DFT results

## rock salt magnesium oxide, at 3 GPa
GW (G₀W₀@PBE) results
calculated band gap: 7.56 eV
observed: MgO (rock salt, Fm-3m) at ambient pressure: band gap = 7.7 eV